Calculated properties

Within DFT-LDA, ScLiBr4 (Cmmm) is found to have a cell volume per atom of 25.2 Å^3/atom. Mg3B5C (Amm2) was studied in RPBE, where its cell volume per atom equals 9.5 Å^3/atom.